the elementary step CH$_{3}$CO* + * → CH$_{3}$C* + O* on Rh(100) was studied in harmonic transition-state theory on rev-vdW-DF2 (remark: this method missed its lab check on barriers), where its log10 of the forward rate coefficient in s⁻¹ at 200 °C equals 3.1, its log10 of the forward rate coefficient in s⁻¹ at 300 °C equals 4.9, its log10 of the forward rate coefficient in s⁻¹ at 400 °C equals 6.1 and its lg(k$_{rev}$/s⁻¹) at 300 °C, site-normalised, unit coverages equals 2.7. the reaction N2H4* + Cl* → NH2NH* + HCl* on Ir(111) precovered with 7.8 Cl per nm² (1.03 nm² cell) was studied in harmonic transition-state theory on r²SCAN+rVV10//rev-vdW-DF2 (remark: the same calculation in rev-vdW-DF2 missed its lab check on clean surfaces' barriers; the layer rearranges into a higher form than its reference, and a lower one may exist; the barrier may be too high, as the path starts above the reactants' lowest state; the search may have missed a lower arrangement of the layer), where its log10 of the forward rate constant in s⁻¹ at 200 °C, per site at unit coverages equals 1.8, its log10 of the forward rate constant in s⁻¹ at 300 °C, per site at unit coverages equals 3.9 and its log10 of the forward rate constant in s⁻¹ at 400 °C, per site at unit coverages equals 5.4.